Calculated properties

compound; space group; system; theory; remark; result
pyrite-type SnO₂; -; -; HSE06; -; frequency of the lowest Γ-point optical mode (negative values denote imaginary frequencies) 115.9 cm-1
In₂CuO₄; P4/ncc, tetragonal; with the lattice vectors of Bi₂CuO₄; r2SCAN; -; magnetization M 0.14 μB/atom
Fe5Ir; C2/m; -; PBEsol; -; frequency of the lowest Γ-point optical mode (negative values denote imaginary frequencies) 143.0 cm-1
Ti₂PdN; R3m, rhombohedral; -; r2SCAN; -; "DOS within ~0.2 eV of E_F 0.778 states/eV per atom; average v_F 2.379 10⁵ m/s; unscreened plasma energy averaged over polarisation directions 3.221 eV; free-carrier plasma energy in the ab plane 3.697 eV; intraband plasma frequency ω_p (E ∥ c) 1.947 eV; directionally averaged resistivity–mean free path product 13.65 10⁻¹⁶ Ω m²"
GeN₃Cl; P2₁/m, monoclinic; -; MACE-MPA-0 (machine-learned potential); doubtful: it relaxed to a cell whose proportions differ from the given one's by over 8%; formation energy 0.10 eV per atom
V₂CrFe; Fm3̄m, cubic; -; vdW-DF; without LO-TO splitting; highest optical phonon frequency at Γ 283 cm-1
ordered Mg₀.₆Zn₀.₄; P3̄m1, trigonal; -; PET-MAD-S 1.6 (machine-learned potential); -; formation energy -0.07 eV per atom
ScInSe₂O₆F₂; Pm, monoclinic; -; OFR2; -; computed energy band gap 3.72 eV
AuSnBi; P3m1, trigonal; -; PET-OMat-S (machine-learned potential); -; "second-order elastic constant C44 12.88 GPa; Poisson's ratio ν_H in the Hill approximation 0.419; longitudinal sound speed in the polycrystalline material 2.221 km s⁻¹; v_t (polycrystal) 0.830 km s⁻¹; Debye temperature from elastic constants 92.88 K"
Sc₂NiGa; P4/mmm, tetragonal; -; HSE06; -; "second-order elastic constant C13 80.12 GPa; second-order elastic constant C33 117.9 GPa; second-order elastic constant C44 59.87 GPa; Poisson's ratio ν_H in the Hill approximation 0.292; longitudinal sound speed in the polycrystalline material 5.507 km s⁻¹; v_t (polycrystal) 2.983 km s⁻¹"
Zr₃S₃Se₂Te; P3m1, trigonal; -2.4% biaxial strain parallel to (0001); rVV10; -; V/N 24.4 A^3/atom
BeAg₂SnS₄; I4̄2m, tetragonal; -; SCAN; doubtful: it includes the strain energy of another functional's geometry; formation energy -0.52 eV per atom
PtNi4; I4/m; -; HSE06; doubtful: it relaxed to a cell whose proportions differ from the given one's by over 8%; V/N 12.4 A^3/atom
PbSi₅C₆; C222, orthorhombic; -; GFN1-xTB (tight binding); -; bulk modulus K 189 GPa
SrGe₂Br₆; C2/m, monoclinic; -; r2SCAN+rVV10; without LO-TO splitting; highest optical phonon frequency at Γ 183 cm-1
SrHgIn₂Ge; I4mm, tetragonal; -2.4% biaxial strain parallel to (110); r2SCAN; without LO-TO splitting; highest optical phonon frequency at Γ 198 cm-1
Ni3Sb; Pm-3m; -; HISS; -; "DOS within ~0.2 eV of E_F 0.569 states/eV per atom; average v_F 4.700 10⁵ m/s"
C₅N₄; R3c, rhombohedral; under 1 GPa; MACE-MPA-0+D3(BJ) (machine-learned potential); -; frequency of the lowest Γ-point optical mode (negative values denote imaginary frequencies) 19.91 cm-1
CaAuAs; P6₃mc, hexagonal; -; PBEsol; -; "second-order elastic constant C44 28.87 GPa; Poisson's ratio ν_H in the Hill approximation 0.280; longitudinal sound speed in the polycrystalline material 3.680 km s⁻¹; v_t (polycrystal) 2.035 km s⁻¹; Debye temperature from elastic constants 242.2 K"
CaCu₄Tl; F4̄3m, cubic; -; vdW-DF-C09; -; bulk modulus K 99 GPa
Ti₂RhPtGe₂; P6̄m2, hexagonal; -; PET-OMat-S (machine-learned potential); -; formation energy -0.73 eV per atom
CdB2GeO6; R-3; -; B1WC; -; computed min. direct gap 5.445 eV
Mo₂RuNi; P4/mmm, tetragonal; -; MACE-MPA-0 (machine-learned potential); -; "VRH shear modulus G 101.4 GPa; isotropic Young's modulus in the Voigt–Reuss–Hill (VRH) scheme 270.1 GPa; second-order elastic constant C11 357.8 GPa; second-order elastic constant C12 231.3 GPa; second-order elastic constant C13 206.7 GPa; second-order elastic constant C33 411.4 GPa"
HfPt₅Al₄; P4/mmm, tetragonal; -; PBEsol; -; frequency of the lowest Γ-point optical mode (negative values denote imaginary frequencies) 48.08 cm-1
NbSe2H; R3m; -; rev-vdW-DF2; -; V/N 16.8 A^3/atom
Fe4Sn3; I4/mmm; -; PBEsol; -; magnetization M 1.29 μB/atom
CdZn4S3Te2; R3m; -1.5% biaxial strain in the (11-20) plane; Stillinger-Weber (force field); -; frequency of the lowest Γ-point optical mode (negative values denote imaginary frequencies) 42.85 cm-1
ScTiMn4; F-43m; -; PBEsol; -; "density 6.761 g/cm3; average distance from each atom to its closest neighbor 2.518 Å; lattice parameter a 6.747 Å; ⟨d_NN⟩ (Sc site, 16-fold coordination) 2.829 Å"
2H-WS2; P63/mmc; +0.75% biaxial strain in the (0001) plane; PBEsol on HSE06 bands+SOC; -; "spherically averaged electron mobility μ_n (300 K) 273.7 cm²/Vs; electron mobility at 300 K averaged over directions in the strained plane 406.9 cm²/Vs; electron mobility μ_⊥ (perpendicular to the strained plane, T = 300 K) 7.221 cm²/Vs; μ_h (300 K, directional average) 1007 cm²/Vs; μ_p (∥ strained plane, avg., 300 K) 1186 cm²/Vs; μ_p normal to the strained plane at 300 K 649.0 cm²/Vs"
CaPdAgGa; R3m, rhombohedral; -; r2SCAN; -; "density 6.426 g/cm3; average distance from each atom to its closest neighbor 2.713 Å; lattice parameter a 4.437 Å; ⟨d_NN⟩ (Ag site, 10-fold coordination) 2.912 Å"
Au₂HgSiSSe₃; Cm, monoclinic; -; BEEF-vdW; without LO-TO splitting; highest optical phonon frequency at Γ 472 cm-1
IrPdCuGa; F4̄3m, cubic; -; r2SCAN; -; "DOS within ~0.2 eV of E_F 0.340 states/eV per atom; average v_F 5.830 10⁵ m/s; unscreened plasma energy averaged over polarisation directions 5.384 eV; directionally averaged resistivity–mean free path product 13.39 10⁻¹⁶ Ω m²"